DFT-r2SCAN gives PtAgZn2 (space group P4/mmm) a plasma frequency of 7.37 eV, a square root of the mean-square Fermi velocity of 12.5 ×10⁵ m/s, a figure of merit ρ0λ of 11.9 ×10⁻¹⁶ Ω m², a lowest free-carrier plasma energy of 6.65 eV, a maximum plasma energy ħω_p of 8.63 eV and a ρ0λ along the best axis of 9.29 ×10⁻¹⁶ Ω m².
r2SCAN+rVV10 shifted to the HSE06 gap gives Na(NO3)2(O2) (space group P-1) a high-frequency dielectric constant of 8.44, a n at 589 nm of 1.66, a birefringence in the long-wavelength limit of 3.065, a birefringence value (Δn) at λ = 589 nm of 1.007, a direct optical absorption onset E_onset at 1 μm⁻¹ of 0.77 eV and a calculated absorption edge offset above Eg of 0.00 eV.
r2SCAN+rVV10 gives AgSe6I2 (space group P-1) a g(EF) of 0.53 per eV per atom.
r2SCAN+rVV10 gives K2TlPaTe4 (space group P2/m) an effective hole mass along a direction tilted 7° from the normal to the a–b plane of 0.41 mₑ, a hole effective mass along the b axis of 0.82 mₑ and a mh* (7° from a) of 2.9 mₑ.